Computed values

triclinic H1 Mn2 Na1 O4 [P-1]
functional: r2SCAN+U+rVV10
volume: 9.9 Å³/atom